* tetragonal TeOF$_{2}$ in P4$_{1}$, No. 76, gap: HSE06, wavelength: 589, thickness: 500: r²SCAN+rVV10 with independent particles and HSE06's gap, where absorption reaches 1 per μm (remark: by direct transitions alone, 0.05 eV above the indirect gap) photon energy at α = 1 × 10⁴ cm⁻¹ 5.95 eV
* trigonal Ni$_{2}$P$_{2}$O$_{7}$ (dinickel diphosphate) in P-31m, No. 162, gap: HSE06, wavelength: 589, thickness: 500: r²SCAN+U with independent particles and HSE06's gap, where absorption reaches 1 per μm (remark: by direct transitions alone, 0.05 eV above the indirect gap) photon energy at α = 1 × 10⁴ cm⁻¹ 5.42 eV
* rhombohedral La$_{3}$Rb$_{2}$AsS$_{4}$ in R-3m, No. 166, gap: HSE06, wavelength: 589, thickness: 500: r²SCAN+rVV10 with independent particles and HSE06's gap, where absorption reaches 1 per μm (remark: by direct transitions alone, 0.40 eV above the indirect gap) photon energy at α = 1 × 10⁴ cm⁻¹ 2.07 eV
* infinite-layer SrFeO2 in P4/mmm, gap: own, wavelength: 589, thickness: 500: r²SCAN+U with independent particles and r²SCAN+U's gap, where absorption reaches 1 per μm (remark: by direct transitions alone, 0.71 eV above the indirect gap) photon energy at α = 1 × 10⁴ cm⁻¹ 1.83 eV
* PbSn3O8 in Pmn21, gap: HSE06, wavelength: 450, thickness: 500: r²SCAN+rVV10 with independent particles and HSE06's gap, where absorption reaches 1 per μm (remark: 0.63 eV above the gap) photon energy at α = 1 × 10⁴ cm⁻¹ 2.32 eV
* orthorhombic Ca$_{3}$As$_{4}$ in Fdd2, No. 43, gap: G0W0, wavelength: 589, thickness: 500: r²SCAN with independent particles and G0W0's gap, where absorption reaches 1 per μm (remark: by direct transitions alone, 0.40 eV above the indirect gap) photon energy at α = 1 × 10⁴ cm⁻¹ 1.62 eV
* orthorhombic InRbH$_{2}$ in Cmcm, No. 63, gap: HSE06, wavelength: 589, thickness: 500: r²SCAN with independent particles and HSE06's gap, where absorption reaches 1 per μm (remark: by direct transitions alone, 0.04 eV above the indirect gap) photon energy at α = 1 × 10⁴ cm⁻¹ 1.52 eV
* BaYCuS3 in Cmcm, gap: HSE06, wavelength: 589, thickness: 500: r²SCAN with independent particles and HSE06's gap, where absorption reaches 1 per μm (remark: by direct transitions alone, 0.64 eV above the indirect gap) photon energy at α = 1 × 10⁴ cm⁻¹ 2.75 eV
* orthorhombic InKBr$_{2}$ in Pnma, No. 62, gap: G0W0, wavelength: 589, thickness: 500: r²SCAN+rVV10 with independent particles and G0W0's gap, where absorption reaches 1 per μm (remark: by direct transitions alone, 0.06 eV above the indirect gap) photon energy at α = 1 × 10⁴ cm⁻¹ 4.18 eV
* Li2WO4 in Fd-3m, gap: HSE06, wavelength: 589, thickness: 500: r²SCAN with independent particles and HSE06's gap, where absorption reaches 1 per μm photon energy at α = 1 × 10⁴ cm⁻¹ 6.39 eV
* trigonal CaIn$_{2}$S$_{4}$ (calcium indium sulfide) in P-3m1, No. 164, gap: HSE06, wavelength: 589, thickness: 500: r²SCAN+rVV10 with independent particles and HSE06's gap, where absorption reaches 1 per μm (remark: 0.78 eV above the gap) photon energy at α = 1 × 10⁴ cm⁻¹ 2.36 eV
* tetragonal KRbO in P4/nmm, No. 129, gap: HSE06, wavelength: 589, thickness: 500: r²SCAN with independent particles and HSE06's gap, where absorption reaches 1 per μm photon energy at α = 1 × 10⁴ cm⁻¹ 3.65 eV
* Rb2InGaH4 in Pmma, gap: HSE06, wavelength: 589, thickness: 500: r²SCAN with independent particles and HSE06's gap, where absorption reaches 1 per μm (remark: 0.48 eV above the gap) photon energy at α = 1 × 10⁴ cm⁻¹ 1.50 eV
* orthorhombic CaLiP in Pnma, No. 62, gap: HSE06, wavelength: 589, thickness: 500: r²SCAN with independent particles and HSE06's gap, where absorption reaches 1 per μm photon energy at α = 1 × 10⁴ cm⁻¹ 2.55 eV
* rhombohedral Dy$_{4}$Ra$_{3}$O$_{9}$ in R32, No. 155, gap: HSE06, wavelength: 589, thickness: 500: PBE with independent particles and HSE06's gap, where absorption reaches 1 per μm photon energy at α = 1 × 10⁴ cm⁻¹ 4.53 eV
* orthorhombic calcium hafnium oxide, gap: HSE06, wavelength: 589, thickness: 500: r²SCAN+rVV10 with independent particles and HSE06's gap, where absorption reaches 1 per μm photon energy at α = 1 × 10⁴ cm⁻¹ 6.30 eV
* orthorhombic Ga$_{2}$K$_{2}$GeAs$_{4}$ in Ibam, No. 72, gap: HSE06, wavelength: 808, thickness: 500: r²SCAN with independent particles and HSE06's gap, where absorption reaches 1 per μm (remark: 0.90 eV above the gap) photon energy at α = 1 × 10⁴ cm⁻¹ 2.12 eV
* orthorhombic CdMgK$_{2}$Br$_{6}$ in Pmn2$_{1}$, No. 31, gap: G0W0, wavelength: 589, thickness: 500: r²SCAN with independent particles and G0W0's gap, where absorption reaches 1 per μm (remark: by direct transitions alone, 0.07 eV above the indirect gap) photon energy at α = 1 × 10⁴ cm⁻¹ 5.75 eV
* NaReO4 in I41/a, gap: G0W0, wavelength: 589, thickness: 500: r²SCAN with independent particles and G0W0's gap, where absorption reaches 1 per μm photon energy at α = 1 × 10⁴ cm⁻¹ 6.69 eV
* orthorhombic LuFeO3 in Pnma, gap: HSE06, wavelength: 589, thickness: 500: r²SCAN+U with independent particles and HSE06's gap, where absorption reaches 1 per μm photon energy at α = 1 × 10⁴ cm⁻¹ 3.72 eV
* orthorhombic IrMg$_{2}$H$_{5}$ in Cmcm, No. 63, gap: HSE06, wavelength: 589, thickness: 500: r²SCAN+rVV10 with independent particles and HSE06's gap, where absorption reaches 1 per μm (remark: by direct transitions alone, 1.71 eV above the indirect gap) photon energy at α = 1 × 10⁴ cm⁻¹ 2.78 eV
* goethite (FeO(OH)) in Pnma, gap: HSE06, wavelength: 589, thickness: 500: r²SCAN with independent particles and HSE06's gap, where absorption reaches 1 per μm photon energy at α = 1 × 10⁴ cm⁻¹ 3.74 eV
* cubic CsTlCl$_{3}$ (cesium thallium trichloride) in Fm-3m, No. 225, gap: HSE06, wavelength: 1064, thickness: 500: r²SCAN+rVV10 with independent particles and HSE06's gap, where absorption reaches 1 per μm (remark: by direct transitions alone, 0.66 eV above the indirect gap) photon energy at α = 1 × 10⁴ cm⁻¹ 2.16 eV
* rhombohedral NbSCl in R3m, No. 160, gap: HSE06, wavelength: 589, thickness: 500: r²SCAN with independent particles and HSE06's gap, where absorption reaches 1 per μm (remark: by direct transitions alone, 0.02 eV above the indirect gap) photon energy at α = 1 × 10⁴ cm⁻¹ 1.17 eV